Calculated properties

| formula | space group | system | theory | result |
|---|---|---|---|---|
| TlTaO3 | P4mm | - | r²SCAN+rVV10 | volumetric mass density 10.82 g/cm3; energy above the lowest-energy combination of other phases 72 meV atom⁻¹; cohesive energy 6.29 eV/atom |
| GdHg11PSe4S7 | Pc | (100) surface | r²SCAN+rVV10 | surface energy 0.3 J/m2 |
| CoPt | C2/m | (201) surface | r²SCAN | work function 5.0 eV |
| La2RuPtAl2 | Pmc2_1 | - | r²SCAN | volume 21 Å³ per atom |
| La4C9 | I-43d | - | r²SCAN | volume 16 Å³ per atom |
| Sc4Ir3Hg2 | I4/mmm | along: 0 0 1 | r²SCAN | peak tensile stress σ_max of the ideal crystal 8.2 GPa; critical tensile strain εc at peak stress 13 % |
| Ba7EuZr2Ti6O24 | R3m | - | HSE | theoretical Eg 1.4 eV |
| NaAg3O4 | Pm-3n | - | r²SCAN | formation energy -0.5 eV/atom |
| Zn7In2Te9 | P3m1 | - | r²SCAN | net magnetic moment μ 0.0 μ_B/atom |
| Gd5Rh11 | F-43m | (110) surface | r²SCAN | work function 3.3 eV |
| cubic perovskite NaMgF3 | - | - | HSE | theoretical minimum direct band gap 8.80 eV |
| Hf2Zn2GeSi | C2/m | (112) surface | r²SCAN | surface energy 1.1 J/m2 |
| YB3O6 | Pbcn | (100) surface | r²SCAN+rVV10 | ionization potential 7.8 eV |
| CaY7Bi8 | Fm-3m | - | r²SCAN | volumetric mass density 7.61 g/cm3; energy above the lowest-energy combination of other phases 8 meV atom⁻¹; cohesive energy 4.17 eV/atom; electronic DOS g(EF) 0.16 per eV per atom |
| LiAuAl2 | Fm-3m | (210) surface | r²SCAN | surface energy 0.6 J/m2 |
| Ir2Ga | P2/m | - | r²SCAN | theoretical Eg 0.0 eV |